When Zn2PbSTe2 (space group Imm2) is calculated with PET-OMat-S (machine-learned potential) (remark: without LO-TO splitting), the top optical phonon is 228 cm⁻¹.

We ran PET-OMAD-S (machine-learned potential) on Sr4CaHg (space group P4/mmm) (remark: without LO-TO splitting) and found that its top optical phonon is 129 cm⁻¹.

We ran DFT-PBEsol on CsCl-type ZrCu (+1.5% strain applied along the [111] axis) (remark: without LO-TO splitting) and found that its top optical phonon is 163 cm⁻¹.

When Mn2BaF6 (space group P-31m) is calculated with MACE-MPA-0 (machine-learned potential) (remark: without LO-TO splitting), the top optical phonon is 383 cm⁻¹.

When β-tetrathiafulvalene (C6H4S4) is calculated with CHGNet 0.3.0+D3(BJ) (machine-learned potential) (remark: without LO-TO splitting), the top optical phonon is 3204 cm⁻¹.

When SnAu4La (space group F-43m) is calculated with PET-OMat-S (machine-learned potential) (remark: without LO-TO splitting), the top optical phonon is 174 cm⁻¹.

When Gd4BiSbC4 (space group P4/mmm) is calculated with DFT-PBEsol (remark: without LO-TO splitting), the top optical phonon is 532 cm⁻¹.

We ran PET-OMat-S (machine-learned potential) on LaNiRuIn2 (space group P4/nmm) (remark: without LO-TO splitting) and found that its top optical phonon is 219 cm⁻¹.